r2SCAN+rVV10 run on otherwise clean Si(001)-2×1 with one As atom in the nearest like top site not bonded to the site, reaction H* + H* → H2(g) (recombinative desorption) at neighbouring atoms of two dimers in one row (Si-H and Si-H), A = 2.36 nm² per surface cell (remark: a bare dimer is flat rather than buckled in some state) finished: ΔE_ZPE of activation = -0.10 eV, zero-point energy correction to the reaction energy to the separated products = -0.16 eV
ωB97M-V//r2SCAN+rVV10 run on H2O adsorbed on hydroxylated α-Al2O3(0001), with 5.1 terminal OH and 5.1 bridging OH per nm², coverage 0.73 per nm², intact (remark: not checked against measurements) finished: adsorption energy (negative if bound) = -0.93 eV
HSE06 on r2SCAN geometries run on a-InGaZnO (In:Ga:Zn = 3:1:2), In atom (bonded to 5 O; to 6 O without the defect; 3.59 Å from the defect) at an O vacancy (charge +2; the missing O was bonded to 3 In and 1 Zn; nearest metals Zn at 1.9 Å, In at 2.3 Å, In at 2.4 Å, In at 2.6 Å and In at 3.4 Å) (remark: such values missed their lab check, which had only other elements; a learned potential made the glass; includes a lasting rearrangement of the glass) finished: ¹¹⁵In quadrupole coupling C_Q (eQV_zz/h) = -204 MHz
transition-state theory on ωB97M-V//r2SCAN+rVV10 run on otherwise H-covered 4H-SiC(000-1) with bilayer steps, reaction SiH3* + H* → SiH2* + H2(g) (elimination from an adsorbed fragment; the group's H leaves with the other site's H) at an atom of a step's edge and the lower terrace's nearest (Si-SiH3 and C-H), 2.62 nm² cell (remark: not checked against measurements) finished: log k (base 10, s⁻¹), 1100 °C = 0.6, log k (base 10, s⁻¹), 1350 °C = 2.5, log k (base 10, s⁻¹), 1600 °C = 3.9
HSE06 ΔSCF on r2SCAN+rVV10 geometries run on gaseous trimethyl(trimethylphosphine)gold (AuMe3(PMe3)), C atom (bonded to 3 H and P; one of 3 alike), in the isolated-molecule limit (remark: its lab check passed, but lacked some of these elements) finished: binding energy E_b of the carbon 1s level with respect to the vacuum level on a scale anchored to one measured peak = 290.85 eV, C 1s core-level shift with respect to C bound to 4 H atoms in gaseous CH₄ = 0.01 eV
r2SCAN+rVV10//rev-vdW-DF2 run on the reaction CH3CH(CH3)NCCH3* → CH3C(CH3)NCCH3* + H* on Si-terminated CoSi2(111) (remark: the same calculation in rev-vdW-DF2 missed its lab check) finished: forward activation barrier from the adsorbed reactant = 1.40 eV
DFT-PBEsol run on B1 magnesium oxide, silver dopant on a magnesium site (Ag_Mg), in the q = -1 charge state finished: diagonal element of the isotropic on-site force-constant matrix of Ag = 7.9 eV/Å²
r2SCAN+rVV10 run on bare TiN film surface, (100) orientation, reaction HfCl4 → HfCl3* + Cl* (dissociative adsorption), A = 1.16 nm² per surface cell (remark: its electronic state is in doubt) finished: zero-point vibrational energy (ZPVE) correction to the barrier height, measured from the adsorbed state = -0.02 eV, zero-point correction to E_TS, with the separated reactants as the zero of energy = 0.02 eV, ZPE(product) − ZPE(separated reactants) = 0.02 eV
B2GP-PLYP-D3(BJ)//ωB97X-D3(BJ) run on gas-phase dissociative ionization e⁻ + InCl2(dmae) → InCl2 + dmae⁺ (rearranged) + 2 e⁻, dmae: 2-dimethylaminoethoxo (remark: not checked against measurements) finished: minimum energy thermochemically required for the reaction at 0 K = 8.90 eV
r2SCAN+rVV10//rev-vdW-DF2 run on the reaction Ni(EtCp)2* → Ni(EtCp)* + (EtCp)* on Ni-terminated δ-Ni2Si(100) (axes b < a < c) (remark: the same calculation in rev-vdW-DF2 missed its lab check; the path may rise further; only an estimate, as no saddle converged) finished: forward activation barrier from the adsorbed reactant = 0.74 eV, apparent activation barrier, referenced to the gas-phase reactant = -1.26 eV
r2SCAN+rVV10 run on organosilicate glass (SiCOH) in porous form (methyl:Si = 2:3, cell formula Si₂₇C₁₈O₄₅H₅₄), one H2O molecule, guest in the most stable position of one cell, its centre 2.69 Å from the nearest atom of the empty glass, nearest guest–host pair H–O at 1.99 Å (remark: not checked against measurements; the glass is a bond-switching model) finished: gas insertion energy E_ins (w.r.t. the free gas, negative for binding) = -0.44 eV, ΔZPE of dissolution = 0.08 eV
DFT-r2SCAN run on amorphous indium zinc oxide with an atomic In:Zn ratio of 1:2, O atom (bonded to 3 In and 1 Zn; 2.69 Å from the defect) at an O vacancy (charge +2; the missing O was bonded to 3 In and 2 Zn; nearest metals Zn at 2.2 Å, In at 2.4 Å, In at 2.4 Å, Zn at 2.4 Å and In at 2.6 Å) (remark: not checked against measurements; a learned potential made the glass; without the cell's charged background, about 0.2 eV higher per unit of positive charge; with the core hole its sign may differ) finished: initial-state O 1s core-level shift (CLS) from the mean O binding energy in the defect-free film = 0.17 eV, defect-induced initial-state shift in the O 1s binding energy of the same atom = 0.46 eV
ωB97M-V//ωB97X-D3(BJ) run on gaseous SbMe2, name: dimethylantimony (remark: not checked against measurements) finished: vertical IP = 7.54 eV, adiabatic ionisation potential (AIP) = 7.47 eV, E(neutral) − E(anion) with both at the neutral equilibrium geometry = 0.75 eV, adiabatic electron affinity EA_ad = 0.84 eV, vertical detachment energy (VDE) of the anion = 0.84 eV
r2SCAN+rVV10 run on polar orthorhombic (space group No. 29) Hf₀.₅Zr₀.₅O₂ co-substituted with Y (6.25% of cation sites) and Ge (3.12% of cation sites) plus compensating O-site vacancies (1.56% of O sites), fully relaxed, one Zr₁₅Hf₁₄Y₂GeO₆₃ SQS, lowest unconstrained polarization switching pathway found for 32 f.u. finished: V/N_cation at the transition state = 33.89 Å^3, calculated bandgap energy (at the transition state) = 4.17 eV
transition-state theory on HSE06-D3(BJ)//r2SCAN+rVV10 run on amorphous TiO2 with 4.1 OH per nm², reaction BuPO3H2* → BuPO3H2 at a full inhibitor layer of butylphosphonic acid (bound by BuPO3H2 + OH* → PC4H10O3* + H2O; 3.4 per nm²), 1.46 nm² cell (remark: r2SCAN+rVV10 missed its lab check on layers' densities and losses; one patch of a glass that a learned potential made; with estimated vibrations) finished: −k_B d ln k_des/d(1/T) of the gaseous product at 250 °C = 1.57 eV, log10(k_des/s⁻¹) of the gaseous product at 250 °C = 4.5
rev-vdW-DF2//r2SCAN+rVV10 run on Cl-covered Si(001)-2×1, reaction GeH4(g) + Cl* → GeH3* + HCl(g) (exchange with a surface group; the two bonds swap partners) at a surface Si atom, 2.36 nm² cell (remark: not checked against measurements) finished: activation energy from the adsorbed state = 1.72 eV, apparent activation energy (TS relative to the separated reactants) = 1.59 eV, barrier for the back reaction of the adsorbed products = 0.99 eV